[rev-vdW-DF2] rhombohedral LiBaSrPt3 in R3m: net magnetic moment = 0.0 μB per atom
[DFT (r2SCAN)] orthorhombic AlPS in Pnma: net magnetic moment = 0.0 μB per atom
[DFT (r2SCAN)] Co4B3P in P21/m: net magnetic moment = 0.0 μB per atom
[r2SCAN+rVV10] monoclinic MnO(OH) in P21: net magnetic moment = 0.0 μB per atom
[r2SCAN+rVV10] monoclinic K2(HF)4F2·H2O in C2: net magnetic moment = 0.0 μB per atom
[hybrid DFT (HSE06)] orthorhombic Li2ZnB2O5 in Pna21: net magnetic moment = 0.0 μB per atom
[r2SCAN+rVV10] SnTaF7 in P21: net magnetic moment = 0.0 μB per atom
[DFT (r2SCAN)] monoclinic HgBF4 in C2: net magnetic moment = 0.0 μB per atom
[r2SCAN+rVV10] Cs2AgAuBr6 in Fm-3m: net magnetic moment = 0.0 μB per atom
[DFT (r2SCAN)] Y2NiZnSi2 in Pmm2: net magnetic moment = 0.0 μB per atom
[DFT (PBE)] monoclinic Li3MnF5 in P21: net magnetic moment = 0.0 μB per atom
[DFT (r2SCAN)] orthorhombic LiGePS in Pca21: net magnetic moment = 0.0 μB per atom
[DFT (r2SCAN)] CsLiCrO4 in I-4: net magnetic moment = 0.0 μB per atom
[r2SCAN+U+rVV10] monoclinic CrBr2 in C2/m: net magnetic moment = 0.0 μB per atom
[DFT (r2SCAN)] monoclinic TaV2Si in Cm: net magnetic moment = 0.0 μB per atom
[r2SCAN+rVV10] Ni3(TeO3)2Br2 in R-3m: net magnetic moment = 0.0 μB per atom